| crystal | space group | system | method | volume [Å³/atom] |
|---|---|---|---|---|
| W-Ru-Cu compound W₂Ru₅Cu | Amm2 | - | HSEsol+SOC | 13.4 |
| zirconium iron nitride Zr₂FeN | P6₃/mmc | - | DFT-LDA | 13.9 |
| niobium chromium aluminum carbide NbCr₃Al₂C₂ | P3m1 | - | DFT (PBEsol) | 11.7 |
| SnNb₃Se₆Te₂ | P3m1 | at a pressure of 4.5 GPa | r²SCAN+rVV10 | 22.2 |